DFT results

Sc2PbC MAX phase by DFT (r2SCAN) -> r2SCAN logarithmically averaged phonon energy ħω_log 17.2 meV, λ × mean-squared phonon energy 341 meV²
monoclinic MoO3·H2O (P21, No. 4) by r2SCAN+D4 -> net spin moment 0.00 μB per atom
monoclinic Zr(SCN)2S (C2/m, No. 12) by r2SCAN+rVV10 (remark: without LO-TO splitting) -> maximum zone-center phonon frequency (no LO-TO splitting) 2104 cm^-1
cubic K2SiF6 by r2SCAN+rVV10 -> net spin moment 0.00 μB per atom
hexagonal LiZnIn (P63/mmc, No. 194) by DFT (r2SCAN) -> ρ_calc 5.55 g/cm^3, E_compound − E_competing phases 61 meV/atom, cohesive energy 2.03 eV per atom, DOS(E_F) 0.25 per eV per atom
InPbBi (P-6m2) by DFT (r2SCAN) -> ρ_calc 9.52 g/cm^3, E_compound − E_competing phases 115 meV/atom, cohesive energy 2.44 eV per atom, DOS(E_F) 0.49 per eV per atom
triclinic KUO2(BO3) (P1, No. 1), no spin by r2SCAN+rVV10 -> ρ_calc 5.02 g/cm^3, cohesive energy 6.35 eV per atom
rhombohedral NaSnF3 (R3c, No. 161) by DFT (r2SCAN) -> net spin moment 0.00 μB per atom
CsCuO (Cmcm) by hybrid DFT (HSE06) -> computed direct gap E_g^dir 2.22 eV
tetragonal Zn2InN2F (I-4m2, No. 119) by r2SCAN+rVV10 -> formation enthalpy -0.71 eV per atom
rhombohedral Li3LuF6 (R3, No. 146) by DFT (r2SCAN) -> high-frequency dielectric constant ε_∞ 2.15
trigonal SrPb3Te2I4 (P-3m1, No. 164) by hybrid DFT (HSE06) -> computed band gap 1.73 eV
trigonal LaNb6S8 (P-3, No. 147) by r2SCAN+rVV10 -> ρ_calc 5.92 g/cm^3, E_compound − E_competing phases 71 meV/atom, cohesive energy 6.01 eV per atom, DOS(E_F) 0.36 per eV per atom
tetragonal BiSbO3 (P41, No. 76) by DFT (r2SCAN) -> ρ_calc 7.83 g/cm^3, E_compound − E_competing phases 31 meV/atom, cohesive energy 4.01 eV per atom
trigonal MnSbTe2I (P3m1, No. 156) by r2SCAN+rVV10 -> conduction-band density of states effective mass 0.89 m_e, effective electron mass m_n* in the direction of lowest mass 0.25 m_e, electron effective mass in the heaviest direction 1.26 m_e, splitting between the lowest and next conduction bands at the conduction band minimum 0.29 eV, density of states effective mass of holes m_dh 3.19 m_e, hole effective mass in the lightest direction 0.55 m_e
orthorhombic MgRuB2 (Pnma, No. 62) by DFT (r2SCAN) -> net spin moment 0.00 μB per atom
Co2AlSi (Fm-3m) by DFT (r2SCAN) -> net spin moment 0.31 μB per atom
tetragonal HoCuAsH (P4/nmm, No. 129) by DFT (r2SCAN) (remark: 4f moments left out) -> net spin moment 0.00 μB per atom
cubic CeLuCo4 (F-43m, No. 216) by a learned potential, quasi-harmonic to first order, on a structure that the potential relaxed and DFT didn't -> orientationally averaged coefficient of linear thermal expansion α at 300 K from a machine-learned interatomic potential 14.3 ppm/°C, mean linear thermal expansion coefficient from 300 to 1000 K predicted by a machine-learning potential 14.7 ppm/°C, thermodynamic Grüneisen parameter at 300 K computed with a machine-learned interatomic potential 1.63, MLIP-predicted isochoric thermal pressure coefficient at 300 K 4.32 MPa/K, MLIP-predicted coefficient of thermal expansion α_a at 300 K 14.3 ppm/°C, b-axis CTE at 300 K (ML potential) 14.3 ppm/°C
Ba3Sn6As4S15 (R3m) by hybrid DFT (HSE06) -> computed direct gap E_g^dir 2.17 eV, computed band gap including spin-orbit coupling 2.09 eV
hexagonal HfP (P-6m2, No. 187) by DFT (r2SCAN) -> largest local moment 0.29 Bohr magnetons, magnetization 0.24 T, abs((N_↑ − N_↓)/(N_↑ + N_↓)) at E_F 5 %, energetic preference for ferromagnetism over the lowest-lying alternative ordering 85 meV per magnetic atom
orthorhombic Ba2Sr (Cmcm, No. 63) by linear response in PBEsol -> electron-phonon mass enhancement parameter λ 0.23
cubic MgRh2Ge (Fm-3m, No. 225) by DFT (r2SCAN) -> volume 13.8 Å3/atom
orthorhombic SbOF (Aem2, No. 39) by r2SCAN+D4 -> ρ_calc 5.06 g/cm^3, E_compound − E_competing phases 46 meV/atom
cubic Laves phase TiCo2 by DFT (r2SCAN) -> spin polarisation P of the electric current 48 %, lowest intraband plasma frequency over all polarization directions 3.28 eV, ω_p (maximum over directions) 3.28 eV, ρλ 14.1 10⁻¹⁶ Ω m², product of bulk resistivity and mean free path along the most favourable axis 14.1 10⁻¹⁶ Ω m², worst-axis ρλ product 14.1 10⁻¹⁶ Ω m²
Cd(NO3)Br (Cc) by r2SCAN+rVV10 -> formation enthalpy -0.69 eV per atom
tetragonal Tb2Pd2In (P4/mbm, No. 127) by a learned potential, quasi-harmonic to first order, on a structure that the potential relaxed and DFT didn't -> orientationally averaged coefficient of linear thermal expansion α at 300 K from a machine-learned interatomic potential 12.0 ppm/°C, mean linear thermal expansion coefficient from 300 to 1000 K predicted by a machine-learning potential 12.2 ppm/°C, thermodynamic Grüneisen parameter at 300 K computed with a machine-learned interatomic potential 1.85, MLIP-predicted isochoric thermal pressure coefficient at 300 K 3.46 MPa/K, MLIP-predicted coefficient of thermal expansion α_a at 300 K 14.0 ppm/°C, b-axis CTE at 300 K (ML potential) 14.0 ppm/°C
LiBaCl3 (R-3c) by hybrid DFT (HSE06) -> computed direct gap E_g^dir 6.32 eV
tetragonal LaInSb2 (I41/amd, No. 141) by DFT (r2SCAN) -> net spin moment 0.00 μB per atom
ZrZnGe (I4/mmm) by DFT (r2SCAN) -> intrinsic (phonon-limited) resistivity along the easy transport direction at 300 K 23.87 uOhm cm, resistivity anisotropy ρ_max/ρ_min 2.04, phonon-limited resistivity at 77 K from the Ziman formula (r2SCAN) 4.04 uOhm cm, temperature coefficient of the phonon-limited resistivity at 300 K in r2SCAN 0.367 % per K, electron transport lifetime τ_tr at 300 K (Drude model, r2SCAN) 9.8 fs, r2SCAN plasma frequency 4.17 eV
cubic BaAgO3 (Pm-3m, No. 221) by DFT (r2SCAN) -> net spin moment 0.00 μB per atom
monoclinic ordered K1.5Na1.5As (P21/m, No. 11) by r2SCAN+rVV10 -> computed direct gap E_g^dir 0.55 eV